{"formula": "hydrogenated amorphous silicon, with 10% H (modelled as H12Si108)", "case": "reaction Si-Si + HBr → Si-Br + H-Si of one molecule with one Si-Si bond, at one 2.33 Å bond picked for a low transition state, with the attacked Si bonded to 4 Si, and the leaving Si to 4 Si at angles of 89°, 111° and 134° to the bond, at the transition state", "xc": "r2SCAN+rVV10", "remark": "a learned potential made the glass; other bonds change too; the attacked bond doesn't fully break", "imaginary wavenumber with the rest of the glass held still [cm-1]": 354, "distance from the attacked Si to the leaving Si [Å]": 2.51, "distance from the attacked Si to the molecule's Br [Å]": 3.19, "distance from the molecule's Br to the transferred H [Å]": 2.02, "distance from the leaving Si to the transferred H [Å]": 1.76}
{"formula": "a-SiC:H with 42 at.% H (modeled as Si40C44H60)", "case": "reaction Si-Si + CH3OH → Si-OCH3 + H-Si of one molecule with one Si-Si bond, at one 2.4 Å bond picked for a low transition state and for a low product, with the attacked Si bonded to 3 C and 1 Si, and the leaving Si to 3 C and 1 Si at angles of 96°, 101° and 118° to the bond, at the transition state", "xc": "r2SCAN+rVV10", "remark": "the glass is a bond-switching model", "imaginary wavenumber with the rest of the glass held still [cm-1]": 1202, "distance from the attacked Si to the leaving Si [Å]": 2.72, "distance from the attacked Si to the molecule's O [Å]": 2.01, "distance from the molecule's O to the transferred H [Å]": 1.25, "distance from the leaving Si to the transferred H [Å]": 1.77}
{"formula": "amorphous As2Se3", "case": "reaction As-As + H2 → As-H + H-As of one molecule with one As-As bond, at one 2.54 Å bond picked as typical, with the attacked As bonded to 2 Se and 1 As, and the leaving As to 2 Se and 1 As at angles of 86° and 96° to the bond, at the transition state", "xc": "r2SCAN+rVV10", "remark": "a learned potential made the glass", "imaginary wavenumber with the rest of the glass held still [cm-1]": 443, "distance from the attacked As to the leaving As [Å]": 3.03, "distance from the attacked As to the molecule's attacking H [Å]": 1.99, "distance from the molecule's attacking H to the transferred H [Å]": 0.92, "distance from the leaving As to the transferred H [Å]": 1.83}
{"formula": "normal-density amorphous SiO2 generated by bond switching", "case": "reaction Si-O + H2 → Si-H + H-O of one molecule with one Si-O bond, at the saddle point for breaking a typical 1.61 Å bond between the Si under attack (4 O neighbors) and the leaving O (2 Si neighbors, bond angle 146°)", "xc": "r2SCAN+rVV10", "remark": "the glass is a bond-switching model", "imaginary wavenumber with the rest of the glass held still [cm-1]": 879, "distance from the attacked Si to the leaving O [Å]": 1.81, "distance from the attacked Si to the molecule's attacking H [Å]": 1.66, "distance from the molecule's attacking H to the transferred H [Å]": 1.18, "distance from the leaving O to the transferred H [Å]": 1.10}
{"formula": "Ta2O5 in the amorphous state", "case": "reaction Ta-O + CH3OH → Ta-OCH3 + H-O of one molecule with one Ta-O bond, at the transition state for one representative 2.03 Å Ta–O bond, attacked Ta coordinated by 6 O, leaving O by 3 Ta at 130° and 135° to that bond", "xc": "r2SCAN+rVV10", "remark": "a learned potential made the glass; other bonds change too; the attacked bond doesn't fully break", "imaginary wavenumber with the rest of the glass held still [cm-1]": 257, "distance from the attacked Ta to the leaving O [Å]": 2.03, "distance from the attacked Ta to the molecule's O [Å]": 2.39, "distance from the molecule's O to the transferred H [Å]": 1.06, "distance from the leaving O to the transferred H [Å]": 1.41}
{"formula": "phosphosilicate glass with one P to eight Si (modelled as Si32P4O74)", "case": "reaction P-O + H2S → P-SH + H-O of one molecule with one P-O bond, at one 1.56 Å bond picked as typical, with the attacked P bonded to 4 O, and the leaving O to 1 P and 1 Si at an angle of 153° to the bond, at the transition state", "xc": "r2SCAN+rVV10", "remark": "the glass is a bond-switching model; other bonds change too; the highest of 2 saddles; a higher saddle may lie on the way", "imaginary wavenumber with the rest of the glass held still [cm-1]": 50, "distance from the attacked P to the leaving O [Å]": 2.30, "distance from the attacked P to the molecule's S [Å]": 2.04, "distance from the molecule's S to the transferred H [Å]": 3.54, "distance from the leaving O to the transferred H [Å]": 1.53}
{"formula": "InGaZnO4 in the amorphous state", "case": "reaction In-O + NH3 → In-NH2 + H-O of one molecule with one In-O bond, at one 2.12 Å bond picked for a low transition state, with the attacked In bonded to 6 O, and the leaving O to 1 Zn and 2 In at angles of 116° and 138° to the bond, at the transition state", "xc": "r2SCAN+rVV10", "remark": "a learned potential made the glass; other bonds change too", "imaginary wavenumber with the rest of the glass held still [cm-1]": 36, "distance from the attacked In to the leaving O [Å]": 3.13, "distance from the attacked In to the molecule's N [Å]": 2.11, "distance from the molecule's N to the transferred H [Å]": 1.48, "distance from the leaving O to the transferred H [Å]": 1.05}
{"formula": "GeSe2 in the amorphous state", "case": "reaction Se-Se + H2S → Se-SH + H-Se of one molecule with one Se-Se bond, at one 2.36 Å bond picked as typical, with the attacked Se bonded to 1 Ge and 1 Se, and the leaving Se to 1 Se and 1 Ge at an angle of 101° to the bond, at the transition state", "xc": "r2SCAN+rVV10", "remark": "a learned potential made the glass; other bonds change too; the highest of 2 saddles; a higher saddle may lie on the way", "imaginary wavenumber with the rest of the glass held still [cm-1]": 59, "distance from the attacked Se to the leaving Se [Å]": 2.42, "distance from the attacked Se to the molecule's S [Å]": 3.39, "distance from the molecule's S to the transferred H [Å]": 5.48, "distance from the leaving Se to the transferred H [Å]": 1.48}
{"formula": "MgSiO3 in the amorphous state", "case": "reaction Mg-O + NH3 → Mg-NH2 + H-O of one molecule with one Mg-O bond, at one 1.91 Å bond picked for a low transition state, with the attacked Mg bonded to 5 O, and the leaving O to 1 Si and 2 Mg at angles of 88° and 170° to the bond, at the transition state", "xc": "r2SCAN+rVV10", "remark": "a learned potential made the glass; other bonds change too; the attacked bond doesn't fully break", "imaginary wavenumber with the rest of the glass held still [cm-1]": 385, "distance from the attacked Mg to the leaving O [Å]": 2.24, "distance from the attacked Mg to the molecule's N [Å]": 2.17, "distance from the molecule's N to the transferred H [Å]": 1.76, "distance from the leaving O to the transferred H [Å]": 0.98}
{"formula": "amorphous Ga2O3", "case": "reaction Ga-O + H2 → Ga-H + H-O of one molecule with one Ga-O bond, at one 1.78 Å bond picked for a low transition state and for a low product, with the attacked Ga bonded to 4 O, and the leaving O to 2 Ga at an angle of 140° to the bond, at the transition state", "xc": "r2SCAN+rVV10", "remark": "a learned potential made the glass; reducing the cations instead may be far more favourable; the attacked bond doesn't fully break", "imaginary wavenumber with the rest of the glass held still [cm-1]": 598, "distance from the attacked Ga to the leaving O [Å]": 1.84, "distance from the attacked Ga to the molecule's attacking H [Å]": 2.47, "distance from the molecule's attacking H to the transferred H [Å]": 0.96, "distance from the leaving O to the transferred H [Å]": 1.27}
{"formula": "borophosphosilicate glass with three B and two P to 14 Si (modelled as Si28B6P4O75)", "case": "reaction P-O + HBr → P-Br + H-O of one molecule with one P-O bond, at one 1.58 Å bond picked as typical, with the attacked P bonded to 4 O, and the leaving O to 1 B and 1 P at an angle of 140° to the bond, at the transition state", "xc": "r2SCAN+rVV10", "remark": "the glass is a bond-switching model; the highest of 2 saddles", "imaginary wavenumber with the rest of the glass held still [cm-1]": 1324, "distance from the attacked P to the leaving O [Å]": 2.00, "distance from the attacked P to the molecule's Br [Å]": 2.31, "distance from the molecule's Br to the transferred H [Å]": 2.99, "distance from the leaving O to the transferred H [Å]": 1.26}
{"formula": "SiBCN (amorphous, 8 at% H, model formula Si28B24N54C8H10)", "case": "reaction B-N + CH3OH → B-OCH3 + H-N of one molecule with one B-N bond, at one 1.44 Å bond picked as typical, with the attacked B bonded to 2 N and 1 C, and the leaving N to 2 B and 1 Si at angles of 117° and 121° to the bond, at the transition state", "xc": "r2SCAN+rVV10", "remark": "the glass is a bond-switching model; the attacked bond doesn't fully break", "imaginary wavenumber with the rest of the glass held still [cm-1]": 986, "distance from the attacked B to the leaving N [Å]": 1.61, "distance from the attacked B to the molecule's O [Å]": 1.58, "distance from the molecule's O to the transferred H [Å]": 1.32, "distance from the leaving N to the transferred H [Å]": 1.21}
{"formula": "amorphous GeSe", "case": "reaction Ge-Se + H2 → Ge-H + H-Se of one molecule with one Ge-Se bond, at one 2.48 Å bond picked for a low transition state, with the attacked Ge bonded to 2 Se and 2 Ge, and the leaving Se to 2 Ge at an angle of 86° to the bond, at the transition state", "xc": "r2SCAN+rVV10", "remark": "a learned potential made the glass", "imaginary wavenumber with the rest of the glass held still [cm-1]": 146, "distance from the attacked Ge to the leaving Se [Å]": 4.27, "distance from the attacked Ge to the molecule's attacking H [Å]": 1.96, "distance from the molecule's attacking H to the transferred H [Å]": 0.82, "distance from the leaving Se to the transferred H [Å]": 2.13}
{"formula": "SiOCN (amorphous, 11 at% H, model formula Si40O40N18C10H14)", "case": "reaction Si-O + H2S → Si-SH + H-O of one molecule with one Si-O bond, at one 1.68 Å bond picked for a low product, with the attacked Si bonded to 2 O, 1 N and 1 C, and the leaving O to 2 Si at an angle of 153° to the bond, at the transition state", "xc": "r2SCAN+rVV10", "remark": "the glass is a bond-switching model", "imaginary wavenumber with the rest of the glass held still [cm-1]": 108, "distance from the attacked Si to the leaving O [Å]": 2.09, "distance from the attacked Si to the molecule's S [Å]": 2.59, "distance from the molecule's S to the transferred H [Å]": 1.78, "distance from the leaving O to the transferred H [Å]": 1.08}
{"formula": "non-crystalline SiCN hydrogenated to 21 at.% H (cell formula Si46N32C26H28)", "case": "reaction Si-N + H2 → Si-H + H-N of one molecule with one Si-N bond, at one 1.87 Å bond picked for a low transition state, with the attacked Si bonded to 3 N and 1 C, and the leaving N to 3 Si at angles of 108° and 133° to the bond, at the transition state", "xc": "r2SCAN+rVV10", "remark": "the glass is a bond-switching model", "imaginary wavenumber with the rest of the glass held still [cm-1]": 600, "distance from the attacked Si to the leaving N [Å]": 2.24, "distance from the attacked Si to the molecule's attacking H [Å]": 1.75, "distance from the molecule's attacking H to the transferred H [Å]": 0.86, "distance from the leaving N to the transferred H [Å]": 1.56}
{"formula": "hydrogen-free silicon oxycarbide glass with 9 atomic percent carbon (simulated as Si42C10O64)", "case": "reaction Si-C + CH3OH → Si-OCH3 + H-C of one molecule with one Si-C bond, at one 1.97 Å bond picked for a low product, with the attacked Si bonded to 3 O and 1 C, and the leaving C to 4 Si at angles of 100°, 110° and 111° to the bond, at the transition state", "xc": "r2SCAN+rVV10", "remark": "the glass is a bond-switching model; other bonds change too; the highest of 3 saddles; the H passes by way of another atom; a higher saddle may lie on the way", "imaginary wavenumber with the rest of the glass held still [cm-1]": 74, "distance from the attacked Si to the leaving C [Å]": 2.19, "distance from the attacked Si to the molecule's O [Å]": 1.82, "distance from the molecule's O to the transferred H [Å]": 1.45, "distance from the leaving C to the transferred H [Å]": 3.07}